Computed values

Q: What does MGGAC give for Co4Cu5AgAl4 [P-1]?
A: The density of states within about 0.4 eV of the Fermi energy is 0.553 states/eV per atom.

Q: What does WC give for Bi substituting for Sb in Pt5SnSb [P4/mmm] (1 in 4)?
A: The density of states within about 0.4 eV of the Fermi energy is 0.415 states/eV per atom.

Task: estimate the PBEsol result for Mn substituting for Sc in ScNiZn4 [Pmma] (1 in 4).
Answer: density of states within about 0.4 eV of the Fermi energy 0.480 states/eV per atom, spin polarization near the Fermi level -6.71 %, net magnetic moment of the simulation cell (spin only) 3.514 μ_B and maximum spin magnetic moment on a single atom 3.610 μ_B

Task: estimate the HSE12s result for YRuIrSi2 [I-4m2].
Answer: density of states within about 0.4 eV of the Fermi energy 0.274 states/eV per atom

Q: What does vdW-DF-cx give for W incorporated on the Ta sublattice (14-fold site) in Ta2Se [P4/nmm] (1/16 substitution)?
A: The density of states within about 0.4 eV of the Fermi energy is 0.590 states/eV per atom.

Task: estimate the PBEsol result for AuAl7 [Fm-3m] (remark: doubtful).
Answer: density of states within about 0.4 eV of the Fermi energy 0.377 states/eV per atom

Q: What does PBEsol give for Mn2CuCoSe4 [P-42m] (remark: doubtful)?
A: The density of states within about 0.4 eV of the Fermi energy is 0.579 states/eV per atom, the spin polarization near the Fermi level is 56.40 %, the maximum spin magnetic moment on a single atom is 3.538 μ_B, the MAE (positive for easy axis) is 0.073 meV/atom, the volumetric magnetocrystalline anisotropy Kmc (positive for easy axis, negative for easy plane) is 0.557 MJ/m³ and the orbital magnetic moment of the most magnetic element is 0.019 μ_B.

Q: What does HSE12s give for ScRhCu2 [P4/mmm]?
A: The density of states within about 0.4 eV of the Fermi energy is 0.175 states/eV per atom.

Q: What does HSE06 give for O incorporated on the N sublattice (next to 4 Hf, 1 Mo and 1 Ti) in Hf2TiMoN2 [Amm2] (1/8 substitution)?
A: The density of states within about 0.4 eV of the Fermi energy is 0.375 states/eV per atom.

Q: What does PBEsol give for Au incorporated on the Zn sublattice (site 3 of 3) in Sr4PdZn3 [Pmm2] (1/12 substitution)?
A: The density of states within about 0.4 eV of the Fermi energy is 0.664 states/eV per atom.

Task: estimate the r2SCAN+SOC result for a neutral Ru-site vacancy in RuCuCo2Al4 [I4/mmm] (calculated in a cell of 32 atoms).
Answer: density of states within about 0.4 eV of the Fermi energy 0.371 states/eV per atom

Task: estimate the AM05 result for CaScTiPt2 [I-4m2].
Answer: density of states within about 0.4 eV of the Fermi energy 0.783 states/eV per atom

Q: What does HISS give for Na incorporated on the Ta sublattice (3-fold site) in Ta4AlC3 [P6_3/mmc] (3.12% Na-doped)?
A: The density of states within about 0.4 eV of the Fermi energy is 0.219 states/eV per atom.

Task: estimate the r2SCAN result for SnSTe [P2_1/m].
Answer: density of states within about 0.4 eV of the Fermi energy 0.252 states/eV per atom

Q: What does r2SCAN give for K incorporated on the Sr sublattice in BaSrMgTaO6 [F-43m] (1/4 substitution)?
A: The density of states within about 0.4 eV of the Fermi energy is 0.744 states/eV per atom.

Task: estimate the r2SCAN result for Mo3Cr [Pm-3n].
Answer: density of states within about 0.4 eV of the Fermi energy 0.674 states/eV per atom

Task: estimate the GAM result for NbAu2 [P6/mmm].
Answer: density of states within about 0.4 eV of the Fermi energy 0.402 states/eV per atom

Q: What does r2SCAN+D3(BJ) give for PdNb2Se6 [C2/m]?
A: The density of states within about 0.4 eV of the Fermi energy is 0.181 states/eV per atom.

Q: What does PBEsol give for Mn4IrCoSi2 [P-4m2]?
A: The density of states within about 0.4 eV of the Fermi energy is 0.648 states/eV per atom, the spin polarization near the Fermi level is 73.52 % and the maximum spin magnetic moment on a single atom is 2.614 μ_B.

Task: estimate the r2SCAN+SOC result for a neutral B vacancy in YNi5B2 [Immm] (32-atom cell).
Answer: density of states within about 0.4 eV of the Fermi energy 0.560 states/eV per atom

Q: What does LDA give for W incorporated on the Ti sublattice in TiFe4Au [F-43m] (1/4 substitution) (remark: doubtful)?
A: The density of states within about 0.4 eV of the Fermi energy is 1.045 states/eV per atom, the spin polarization near the Fermi level is -20.08 %, the net magnetic moment of the simulation cell (spin only) is 25.76 μ_B and the maximum spin magnetic moment on a single atom is 1.859 μ_B.

Task: estimate the r2SCAN+D3(BJ) result for Mo substituting for Ti (site 2 of 2) in Ba2LaTi3O9 [P2/m] (1 in 6).
Answer: density of states within about 0.4 eV of the Fermi energy 0.152 states/eV per atom, spin polarization near the Fermi level -49.41 %, net magnetic moment of the simulation cell (spin only) 2 μ_B and maximum spin magnetic moment on a single atom 1.392 μ_B

Q: What does PBEsol give for ThFe2Si2 [I4/mmm]?
A: The density of states within about 0.4 eV of the Fermi energy is 0.703 states/eV per atom.

Task: estimate the r2SCAN result for a neutral C interstitial in NbW3Mo2C3 [P3m1] (36-atom cell).
Answer: density of states within about 0.4 eV of the Fermi energy 0.438 states/eV per atom

Q: What does BEEF-vdW give for Ti2Mo4Si5 [C2/c]?
A: The density of states within about 0.4 eV of the Fermi energy is 0.644 states/eV per atom.

Task: estimate the r2SCAN result for Ga incorporated on the Ge sublattice in Mo4AlGeC2 [P-6m2] (1/4 substitution).
Answer: density of states within about 0.4 eV of the Fermi energy 0.548 states/eV per atom

Task: estimate the rVV10 result for As incorporated on the Se sublattice (site 2 of 4) in TaWSe2Te2 [P3m1] (1/12 substitution).
Answer: density of states within about 0.4 eV of the Fermi energy 0.439 states/eV per atom

Task: estimate the r2SCAN result for Co substituting for Cu in Cu2Cr3TaS8 [P2/m] (1 in 4) (remark: not the ground state).
Answer: density of states within about 0.4 eV of the Fermi energy 0.165 states/eV per atom, spin polarization near the Fermi level -24.12 %, net magnetic moment of the simulation cell (spin only) 19.99 μ_B and maximum spin magnetic moment on a single atom 2.874 μ_B

Task: estimate the PBEsol result for Zn incorporated on the Mg sublattice in BaCa2Mg [P4/mmm] (1/8 substitution).
Answer: density of states within about 0.4 eV of the Fermi energy 1.250 states/eV per atom

Q: What does r2SCAN+rVV10 give for a neutral Pt-site vacancy (site 1 of 5) in VMoPt14 [P4/mmm] (calculated in a cell of 32 atoms)?
A: The density of states within about 0.4 eV of the Fermi energy is 1.003 states/eV per atom, the spin polarization near the Fermi level is 12.21 % and the maximum spin magnetic moment on a single atom is 1.413 μ_B.

Q: What does r2SCAN+SOC give for BaLaTi2O5 [P4/mmm]?
A: The density of states within about 0.4 eV of the Fermi energy is 0.358 states/eV per atom.

Q: What does v2-sregTM give for Ag incorporated on the Ir sublattice in Y2IrSi2 [C2/m] (1/6 substitution)?
A: The density of states within about 0.4 eV of the Fermi energy is 0.597 states/eV per atom.